Calculated properties

* amorphous HfO2 with 6.7 OH/nm², inhibitor layer of trimethoxy(propyl)silane (bound by Si(nPr)(OMe)3 + H* → SiC5H13O2* + CH4O), 1.19 nm² cell: r2SCAN+rVV10 (remark: this method missed its lab check on layers' densities and losses; one patch of a glass that a learned potential made) θ_sat, until sites run out or further molecules gain over 0.6 eV less than the first 2.5 molecules per nm²
* amorphous Al2O3 with 7.2 OH/nm², inhibitor layer of butanoic acid (bound by nPrCOOH + OH* → C4H7O2* + H2O), 1.11 nm² cell: r2SCAN+rVV10 (remark: this method missed its lab check on layers' densities and losses; one patch of a glass that a learned potential made; the slab has a lower form) θ_sat, until sites run out or further molecules gain over 1.0 eV less than the first 4.5 molecules per nm²
* amorphous SiO2 with 4.1 OH per nm², inhibitor layer of methanesulfonic acid (bound by MeSO3H + OH* → CH3SO3* + H2O), 1.45 nm² cell: optB88-vdW//r2SCAN+rVV10 (remark: r2SCAN+rVV10 missed its lab check on layers' densities and losses; one patch of a glass that a learned potential made; the slab has a lower form) θ_sat, until sites run out or further molecules gain over 0.7 eV less than the first 3.4 molecules per nm²
* clean (110) surface of molybdenum, inhibitor layer of tris(dimethylamino)(methyl)silane (bound by SiMe(NMe2)3 → SiC5H15N2* + C2H6N*), 1.54 nm² cell: r2SCAN+rVV10 (remark: this method missed its lab check on layers' densities and losses) θ_sat, until sites run out or further molecules gain over 1.7 eV less than the first 1.3 molecules per nm²
* amorphous Si3N4 with 4.3 F and 4.3 NH per nm², inhibitor layer of aniline (bound by aniline → C6H6N* + H*, opening a bond of the surface), 1.16 nm² cell: ωB97M-V//r2SCAN+rVV10 (remark: r2SCAN+rVV10 missed its lab check on layers' densities and losses; one patch of a glass that a learned potential made; the slab has a lower form; this layer may not form) θ_sat, until sites run out or further molecules gain over 0.8 eV less than the first 3.4 molecules per nm²
* clean (110) surface of tungsten, inhibitor layer of butyltrihydroxysilane (bound by Si(nBu)(OH)3 → SiC4H11O3* + ½ H2), 1.48 nm² cell: r2SCAN+rVV10 (remark: this method missed its lab check on layers' densities and losses; its electronic state is in doubt) θ_sat, until sites run out or further molecules gain over 1.6 eV less than the first 5.4 molecules per nm²
* clean (111) surface of copper, inhibitor layer of (dimethylamino)dimethyl(octyl)silane (bound by SiMe2(nOct)(NMe2) → SiC12H28N* + ½ H2), 1.48 nm² cell: optB88-vdW//r2SCAN+rVV10 (remark: r2SCAN+rVV10 missed its lab check on layers' densities and losses) θ_sat, until sites run out or further molecules gain over 0.6 eV less than the first 1.3 molecules per nm²
* clean TiN (100) facet, inhibitor layer of 1,3-dimethylimidazol-2-ylidene (bound by IMe → C5H7N2* + ½ H2), 1.78 nm² cell: optB88-vdW//r2SCAN+rVV10 (remark: r2SCAN+rVV10 missed its lab check on layers' densities and losses) θ_sat, until sites run out or further molecules gain over 0.5 eV less than the first 3.4 molecules per nm²
* bare Ru(0001), inhibitor layer of 1-octanethiol (bound by OctSH → C8H17S* + ½ H2), 1.57 nm² cell: optB88-vdW//r2SCAN+rVV10 (remark: r2SCAN+rVV10 missed its lab check on layers' densities and losses) θ_sat, until sites run out or further molecules gain over 2.0 eV less than the first 5.7 molecules per nm²